We ran HSE06 on Se replacing N in β-Si3N4 (on the N site with 3 Si neighbours at a mean 1.73 Å, net spin 1 μB at charge +2 and 0 μB at charge +1, in a metastable form at charge +1) and found that its (2+/+) level relative to the valence band maximum is 0.34 eV and its (2+/+) level's depth below the conduction band minimum is 5.43 eV.
We ran G0W0 from r²SCAN + r²SCAN relaxation energies on Si replacing Hf in monoclinic HfO2 in P21/c (remark: the host's gap may be too narrow; not converged with the cell's size; not checked against measurements) and found that its (-/2-) level relative to the valence band maximum is 5.13 eV.
We ran r2SCAN on B replacing C in 4H-SiC (in its lowest form at each charge) (remark: not checked against measurements) and found that its (+/0) level relative to the valence band maximum is 0.02 eV, its pressure coefficient of ε(+1/0) − E_V is 0 meV/GPa and its pressure dependence of the (+1/0) level depth below E_C, d(E_C − E_T)/dP is 2 meV/GPa.
We ran r²SCAN+rVV10 with HSE06 band edges on Co replacing Mo in molybdenite (MoS2) in P63/mmc (remark: less sure for a partly filled d or f shell; this method missed its lab check) and found that its (0/-) level relative to the valence band maximum is 0.68 eV, its (0/-) level's depth below the conduction band minimum is 0.80 eV, its (-/2-) level relative to the valence band maximum is 1.02 eV and its (-/2-) level's depth below the conduction band minimum is 0.46 eV.
We ran HSE06 on the As interstitial in ferroelectric orthorhombic ZrO2 (remark: a lower state may be missing; the guest may have taken a host atom's site; the host's gap may be too narrow; this method missed its lab check) and found that its (+/3-) level relative to the valence band maximum is 3.69 eV and its (+/3-) level's depth below the conduction band minimum is 1.84 eV.
When B_N defect in a freestanding h-BN monolayer is calculated with r²SCAN+rVV10 (remark: such values missed their lab check), the (+/0) level relative to the valence band maximum is -0.44 eV, the ε(+1/0) vs. vacuum is -6.48 eV, the (0/-) level relative to the valence band maximum is 3.11 eV and the ε(0/-1) vs. vacuum is -2.93 eV.
In experiments on Si (Fd-3m), the defect level below the conduction band is 0.032 eV (for Na, donor, interstitial, implanted, annealed 670 C). We ran r²SCAN with HSE06 band edges + a hydrogenic model with r²SCAN's band mass on the Na interstitial in Si-I (remark: a lower state may be missing) and found that its (+/0) level relative to the valence band maximum is 1.11 eV and its (+/0) level's depth below the conduction band minimum is 0.03 eV.
We ran DD-r²SCAN on a Ga monovacancy paired with Sn replacing In in ZnGaInO4 in P2/m (with its cations ordered, in its lowest form at each charge) (remark: its two charges lie on unlike sites or axes; not checked against measurements) and found that its (-/2-) level relative to the valence band maximum is 2.00 eV, its pressure coefficient of ε(-1/-2) − E_V is -3 meV/GPa and its pressure dependence of the (-1/-2) level depth below E_C, d(E_C − E_T)/dP is 26 meV/GPa.
When the Si interstitial in tungstenite (WS2) in P63/mmc is calculated with DD-RSH-CAM (remark: a lower state may be missing; this method missed its lab check), the (2+/+) level relative to the valence band maximum is 0.87 eV and the (2+/+) level's depth below the conduction band minimum is 0.75 eV.
When an adatom of Ti on free-standing monolayer 2H-WSe2 is calculated with dielectric-dependent range-separated hybrid r²SCAN (remark: the same atoms are lower as another defect; such values missed their lab check), the (+/0) level relative to the valence band maximum is 1.50 eV, the (+/0) level's depth below the conduction band minimum is 1.07 eV, the ε(+1/0) vs. vacuum is -4.26 eV, the (0/-) level relative to the valence band maximum is 2.60 eV, the (0/-) level's depth below the conduction band minimum is -0.02 eV and the ε(0/-1) vs. vacuum is -3.17 eV.